Simulation summary

r2SCAN predicts that a substitutional lithium atom in Hf (P6$_3$/mmc) has a magnetic moment of Li of 0 μB, a relaxation volume of -4.8 Å³ and a shortest Li-Hf distance of 3.11 Å.